DFT results

| Compound | Space group | System | Theory | Remark | Result |
|---|---|---|---|---|---|
| As2Se3 | - | substitutional S on the Se site (3-fold site) in a sheet, 1/27 substitution | r2SCAN+D3(BJ)-ATM | - | ionization energy 5.45 eV |
| Tl2PdClBr3 | Amm2 | neutral Cl-on-Tl antisite, 28-atom cell, from the pure elements | PBEsol | - | formation energy 2.30 eV |
| Cr2InS4 | #141 | substitutional vanadium on the Cr site, 1/8 substitution | PBEsol+DMFT | - | largest lasting moment of a d shell in the paramagnet 3.457 μB; largest instantaneous moment of a d shell 3.639 μB |
| AgMnO2 | #12 | neutral Mn-site vacancy, cell size N_atoms = 36 | SCAN+rVV10 | not the ground state | net spin moment of the cell 28.96 μB; largest spin moment on one atom 3.730 μB |
| Al4C6Hf2Zr | #166 | substitutional Sn on the Al site (site 1 of 2), 1/16 substitution | HISS | - | density of states within about 0.4 eV of the Fermi level 0.055 states/eV per atom |
| EuPO4 | P21/c | neutral O vacancy (site 4 of 4), 24-atom cell | PBEsol | - | mean outward shift of the defect site's first shell of neighbours 0.005 Å; largest shift of a host atom 0.397 Å |
| Cu2MnPt | #139 | (100) face, 5.5 Å thick film | r2SCAN | - | work function 4.50 eV |
| Au4Pd3 | #71 | - | v2-sregTM | - | density of states within about 0.4 eV of the Fermi level 0.653 states/eV per atom |
| ordered Hf1.5Zr0.5Fe2Cu | #1 | - | r2SCAN+rVV10 | - | density of states within about 0.4 eV of the Fermi level 0.952 states/eV per atom; energy of mixing from Zr2Fe2Cu and Hf2Fe2Cu in the C2/c structure 0.764 meV/atom |
| Sr3Al2SnO9 | P-3m1 | neutral Sr vacancy (site 2 of 2), 45-atom cell, from the pure elements | HSE06 | doubtful: it includes the strain energy of another functional's geometry | formation energy 10.74 eV |
| Hf2MoSi2Ta | #31 | neutral Hf-site vacancy (9-fold site), cell size N_atoms = 24 | r2SCAN | - | density of states within about 0.4 eV of the Fermi level 0.440 states/eV per atom |
| AuC2SV4 | #187 | - | LAK | - | density of states within about 0.4 eV of the Fermi level 0.618 states/eV per atom |